First-principles data

Formula; Symmetry; Case; Method; Remark; Result
gas-phase dissociation Hf(tBu)Cl3⁻ → Hf(tBu)Cl2 + Cl⁻; -; -; ωB97M-V//ωB97X-D3(BJ); not checked against measurements; E_diss at 0 K 2.62 eV
Mo(110)-(2×1) with 0.5 ML of O in threefold hollow sites; -; intact adsorbed SiF4, adsorbate coverage of 0.89 per nm²; r2SCAN on r2SCAN+rVV10 geometries; "partly dissociated, with a bond stretched by over 18%; at best metastable, as a reacted form is lower"; WF after adsorption 5.87 eV
reaction Co(iPr-amd)2* → Co(iPr-amd)* + iPr-amd* on Al/Co-terminated CoAl(110); -; iPr-amd: N,N'-diisopropylacetamidinate; harmonic transition-state theory on RPBE//rev-vdW-DF2; "the program warned about an electronic state; the saddle has no imaginary mode on a rigid slab; may be bound too weakly, as this method favours another spin; DFT didn't follow the whole path; the reactant is unbound in this method, so this means little"; "log10 k_f(200 °C) in s⁻¹ -4.3; log10 k_f(300 °C) in s⁻¹ -1.8; log10 k_f(400 °C) in s⁻¹ 0.0"
gas-phase reaction Mo(MeCp)(CO)(NO) + HOSiH2OSiH2OH → MoH(OSiH2OSiH2OH)(MeCp)(CO)(NO); -; "second reactant: a molecular model of a pair of neighbouring silanols; surface modeled: silica"; ωB97M-V//ωB97X-D3(BJ); not checked against measurements; "ΔH of reaction at 298 K -135.3 kJ mol⁻¹; ΔG_r at 1 bar and 100 °C -55.1 kJ mol⁻¹; ΔG_r at 1 bar and 200 °C -32.9 kJ mol⁻¹; ΔG_r at 1 bar and 300 °C -10.7 kJ mol⁻¹; ΔG_r at 1 bar and 400 °C 11.4 kJ mol⁻¹"
gas-phase reaction Ir(MeCp)(chd) → Ir(chd) + MeCp; -; chd: 1,3-cyclohexadiene; a collision-limit estimate on CCSD(T)//PBE0-D3(BJ) with Lindemann falloff; not checked against measurements; log10 of the upper limit to the rate constant in s⁻¹ at 300 °C in 100 Pa of N2 -26.6
Cl + Al(CH3)3 → HCl + Al(CH2)(CH3)2 (abstraction, gas phase); -; -; ωB97X-D3(BJ); -; "bond length r(C–H) (reactant 1, reacting bond) 1.10 Å; Mayer bond index for the C-H bond that reacts in the first reactant 0.94; Hirshfeld charge q_Al in reactant 1 0.59 e; Hirshfeld charge of the reaction-site C atom in the first reactant -0.32 e"
monoclinic hafnium dioxide; P21/c; F_O-V_O, charge 0, spin 1/2, on the O site with 4 Hf at a mean 2.20 Å and the O site with 3 Hf at a mean 2.08 Å, about C1 symmetry, nucleus: Hf with 6 O at 2.04 to 2.25 Å, 3.29 Å from the atom with the most spin; DD-PBE0 on HSE06 geometries; -; Voronoi spin population of the atom 0.082 electrons
(10-10) face of β-Si3N4 with 4.5 × 10¹⁴ NH2/cm² and 4.5 × 10¹⁴ NH/cm²; -; recoil ejection of NH2 from the surface, 1.32 nm² cell, 0 K, initial velocity along the outward normal given to the whole NH2 unit, which is anchored by 1 N-Si bond and whose N sits 0.52 Å below the top atom; r2SCAN+rVV10 on r2SCAN geometries; not checked against measurements; rigid separation energy of neutral NH2 from the surface (no atoms relaxed) 4.79 eV
pristine (111) facet of Ag; -; ordered monolayer of the carboxylic acid C13H26O2 (R-COOH → RCOO* + ½ H2, R = dodecyl), areal density 3.97 nm⁻², 2-molecule supercell; optB88-vdW on rev-vdW-DF2 geometries; "not checked against measurements; noisy by about 0.05 eV"; work function of the unfunctionalized surface 4.81 eV
H-terminated Si(110) (apart from the reaction site); -; band of the antisymmetric Ge-H stretch of GeH3 bonded to Si (one mode per cell) at the reacting site before the step GeH3* → GeH* + H2(g) (at two bonded surface atoms (Si-GeH3 and Si-H)), slab model with a cell area of 1.3 nm²; rev-vdW-DF2; -; avg. bond length (stretching bonds) 1.545 Å
Heusler YPd2In; -; r2SCAN lattice parameters and atomic positions; r2SCAN + Boltzmann transport with a constant mean free path; "not checked against measurements; the lattice has imaginary phonons at 295 K in one or more functionals"; "transverse ordinary magnetoresistance Δρ/ρ_0 (three-axis mean, B × mean free path = 100 T·nm) 1.2 %; transverse ordinary magnetoresistance Δρ/ρ_0 (three-axis mean, B × mean free path = 1000 T·nm) 34 %; ordinary (orbital) longitudinal magnetoresistance averaged over three axes at a field–mean-free-path product of 100 T nm 0.53 %; ordinary (orbital) longitudinal magnetoresistance averaged over three axes at a field–mean-free-path product of 1000 T nm 12 %"
gas-phase Ni(CO)2⁺ production via e⁻ + Ni(CO)2(N2) → Ni(CO)2⁺ + N2 + 2e⁻; -; -; ωB97M-V//ωB97X-D3(BJ); "not checked against measurements; far from the other functionals; the double hybrid and the other functionals disagree"; minimum energy thermochemically required for the reaction at 0 K 7.73 eV
wurtzite AlN with Gd on 33.3% of the cation sites; -; (0001) film at -1% biaxial strain, one quasi-random Al32Gd16N48 cell; DFT (PBEsol); not checked against measurements; "a 3.321 Å; cell parameter c 5.276 Å"
conversion of adsorbed Al(CH3)2Cl and adsorbed TiF4 into adsorbed Al(CH3)2ClF and adsorbed TiF3 on Al-terminated Al3Ti(110); -; -; harmonic transition-state theory on r2SCAN+rVV10//rev-vdW-DF2; "the same calculation in rev-vdW-DF2 missed its lab check on barriers; an adsorbate has partly split; only an estimate, as no saddle converged"; "log10(k_f/s⁻¹) at 200 °C, per site at unit coverages 0.8; log10(k_f/s⁻¹) at 300 °C, per site at unit coverages 2.7; log10(k_f/s⁻¹) at 400 °C, per site at unit coverages 4.1"
oxygen interstitial (O_i) in a-In-Ga-Zn-O with In:Ga:Zn = 3:2:1; -; charge 0, as a peroxide ion, with O bonded to In at 2.12 Å, In at 2.18 Å, and O bonded to In at 2.19 Å, In at 2.25 Å; r2SCAN meta-GGA; a learned potential made the glass; "O–O bond length 1.470 Å; wavenumber of the highest harmonic normal mode of the defect in a frozen host 902 1/cm; average Bader effective charge of the O in question -0.70 e"
bare Cu(111); -; ordered monolayer of the phosphonic acid C4H11O3P (R-PO(OH)2 → RPO3H* + ½ H2, R = butyl), 5.21 molecules per nm², 2 per cell; rev-vdW-DF2; "this kind of calculation missed its lab check; such changes were mostly too negative"; change in work function after coating (Δφ) -1.10 eV